Computed values

| Crystal | System | Theory | Remark | Result |
|---|---|---|---|---|
| diamond cubic silicon | defect pair of a substitutional In dopant and a substitutional Sb dopant, charge 0, atom: Sb with 3 Si at 2.53 Å and 1 In at 2.74 Å, part of the defect | HSE06 ΔSCF on r2SCAN geometries | such values missed their lab check, which had only other elements; one k-point can split like atoms by about 0.3 eV | Sb 3d core-level shift with respect to Sb_Si in the +1 charge state -0.74 eV |
| gaseous SiF3(SH) | name: trifluoro(sulfanyl)silane | CCSD(T)//ωB97X-D3(BJ) | not checked against measurements | VIE 11.22 eV; adiabatic ionization potential 10.67 eV; AEA to a weakly bound anionic complex of fragments 0.02 eV; negative-ion vertical detachment energy (ion made up of loosely held fragments) 3.04 eV |
| AlN(0001), with NH2 on three in four of the top Al atoms and NH3 on the rest, carrying the product of Mo(CO)6 → Mo(CO)5* + CO | reaction Mo(CO)5* + H2 → Mo(CO)4(H2)* + CO, 1.00 nm² cell | r2SCAN+rVV10 | the polar slab has an unscreened field; the saddle may be that of another motion | Mo–H separation at the saddle point for the bond that forms 3.05 Å; Mo–C separation at the saddle point for the bond that breaks 4.31 Å; lower bound for the imaginary normal-mode frequency of the first-order saddle point 56 cm-1 |
| Cl on Se's site beside Cl on Se's site in the same plane in free-standing monolayer 2H-WSe2 | - | rev-vdW-DF2 | not checked against measurements | association energy (positive = bound) for neutral defects 0.54 eV |